Simulation summary

O vacancy with added 2 H near the interface of amorphous Al2O3 on ZnO(11-20), within ZnO, 0.5 Å from interface no. 1
functional: r²SCAN
remark: one site in one model; shallow levels aren't counted; the passivant doesn't stay bonded at the defect; a nearby site is lower; a lower state of another sort isn't counted
energetically favoured charge state with EF at the top of the ZnO valence band: 4 e
lowest-energy charge state with the Fermi level at the ZnO CBM: 2 e